Simulation summary

Hf2Ni2Si3 in Cmcm by r²SCAN => shear modulus G 102 GPa, elastic modulus 257 GPa
AgBiP2S6 in P-1 by r²SCAN+rVV10 => shear modulus G 18 GPa, elastic modulus 44 GPa
MnRhGe in Ima2 by r²SCAN => shear modulus G 63 GPa, elastic modulus 167 GPa
antiperovskite Mn3PdN in Pm-3m by r²SCAN => shear modulus G 77 GPa, elastic modulus 194 GPa